Calculated properties

formula	symmetry	case	functional	remark	result
CdSiSbAs	I212121	-	HSE06	-	computed energy gap 0.81 eV
ordered In₀.₅Ga₀.₅S	P3m1	lattice fixed to that of InGaSe₂	r²SCAN+D3(BJ)	-	single-crystal elastic constant C13 0.07 GPa; single-crystal elastic constant C33 2.94 GPa; single-crystal elastic constant C44 5.75 GPa; ν (Hill average) 0.118
Ge3 Ni1 Pd3 Ti2	Amm2	-2.25% (001) biaxial strain	r2SCAN	-	longest Ni bond length in the first coordination shell 2.514 Å; out-of-plane strain normal to (001) 2.350 %
SrCuCrS3	Cmcm	spins up-up-down	SCAN0	doubtful: the k-mesh, or the interpolation on it, may be too coarse	total energy with respect to the solution started from parallel spins 13.28 meV per Cr atom
Al2 As3 Ga2 N1	Cm	-	HSE06	-	computed minimum direct band gap 0.252 eV
Cl2 Hg1 O2 Pb1 Sr1	Cm	lattice fixed to that of BaPbHgO₂Cl₂	DD-RSH-CAM	-	computed minimum direct band gap 5.312 eV
Ag1 In2 Ni1	P2₁/m	lattice fixed to that of NiAgSn₂	HSE06	-	computed energy gap 0.00 eV
La2SiBr2	R-3m	-	r²SCAN+rVV10	-	volume per atom 33.4 Å3/atom
Cu1 Ni3 S4	P-43m	-	r2SCAN	-	ν (Hill average) 0.303; longitudinal sound velocity v_l (polycrystalline) 4.264 km s⁻¹; transverse sound velocity v_t of the polycrystalline aggregate 2.268 km s⁻¹; Debye temperature (elastic) 298.1 K
Ga1 O3 Sb1	Pm-3m	-	DD-r²SCANH	-	computed minimum direct band gap 1.956 eV
C1 Hf2 N1 Nb2	P3m1	lattice fixed to that of Ti₂Nb₂CN	r2SCAN	-	mean nearest-neighbour distance 2.159 Å; mean Hf-site bond distance (CN = 3) 2.196 Å
C₈H₁₈N₂Te₄	C2/m	under 0.5 GPa pressure	TASK	-	effective mass of electrons 1.59 m_0
S2 Se2 Y3	C2/m	-	MACE-MPA-0 (machine-learned potential)	-	formation energy per atom -1.95 eV atom⁻¹
Ni1 Pt3 S8	R-3m	+0.8% (10-10) biaxial strain	HSE06+D3	-	unit-cell edge length c 16.76 Å; D_calc 6.412 g/cc; mean nearest-neighbour distance 2.305 Å; shortest S–neighbor distance in the first coordination shell 2.264 Å; longest S bond length in the first coordination shell 2.369 Å; out-of-plane strain normal to (10-10) -0.279 %
Hg3Zn3Se4Te2	P3m1	-4.5% uniaxial strain along [0001], other dimensions held	HSE06	-	computed energy gap 0.70 eV
ruthenium dinitride	Pnnm	-	HSE06	-	computed energy gap 0.00 eV
Cd3SbCl3	Pm	-	PBEsol	-	bulk elastic modulus 12 GPa
As3 Ga4 In3 N4	R3m	-	r2SCAN	-	formation energy per atom -0.10 eV atom⁻¹
Ge2 La1 Pd1 Pt1	I-4m2	-	MACE-MPA-0 (machine-learned potential)	-	single-crystal elastic constant C44 42.23 GPa; ν (Hill average) 0.356; longitudinal sound velocity v_l (polycrystalline) 3.756 km s⁻¹; transverse sound velocity v_t of the polycrystalline aggregate 1.775 km s⁻¹; Debye temperature (elastic) 220.3 K
Ba3 Ge1 O1	Pm-3m	-	MACE-MPA-0 (machine-learned potential)	without LO-TO splitting	ω_max(Γ) 160 1/cm
Ag1 Ga3 Ir4	P4/mmm	-	r2SCAN	doubtful	near-Fermi-level density of states (DOS, window half-width ≈ 0.2 eV) 0.305 states/eV per atom
ordered Ta₀.₄Nb₀.₆	I4/mmm	-	mBEEF	-	formation energy per atom 0.00 eV atom⁻¹
PH3	Ama2	-	HSE06+D3(BJ)	-	computed minimum direct band gap 5.610 eV
MnCoAl	I4mm	-	PBEsol	-	K_MCA (> 0 for an easy axis) 2.010 MJ/m³; μ_orb of the most magnetic element 0.027 μB; ν (Hill average) 0.266; longitudinal sound velocity v_l (polycrystalline) 6.404 km s⁻¹; transverse sound velocity v_t of the polycrystalline aggregate 3.615 km s⁻¹; Debye temperature (elastic) 529.0 K
Hf3 Mn2 Pd1	P4/mmm	+2% (110) biaxial strain	r2SCAN	-	near-Fermi-level density of states (DOS, window half-width ≈ 0.2 eV) 0.412 states/eV per atom; mean biaxial stress (tension positive) 5.259 GPa
ordered MnGa₀.₂₅Al₀.₇₅	Pmmm	AFM, alternating (100) planes	MVS	-	magnetic moment 0.00 μB/atom
Ni1 Pd2	I4/mmm	non-spin-polarized	HSE06	-	computed energy gap 0.00 eV
IrC6N6H3	P-31m	-	revTPSS	-	m_h* (harmonic average over directions) 2.614 m_0
carbon dioxide	Fm-3m	-	SevenNet-l3i5 (machine-learned potential)	doubtful: it includes the strain energy of another functional's geometry	energy per atom referenced to the P42/mnm structure 3360 meV/atom
In1 O4 W1	P-3m1	biaxially strained by -3% in the (10-10) plane, cell otherwise fixed	r²SCANh	-	computed minimum direct band gap 4.612 eV
HfZr3Ti3Mg	P3m1	-	r2SCAN	-	near-Fermi-level density of states (DOS, window half-width ≈ 0.4 eV) 1.057 states/eV per atom
Mg2ZnO3	P21/m	-	HSE06	-	effective mass of electrons 0.34 m_0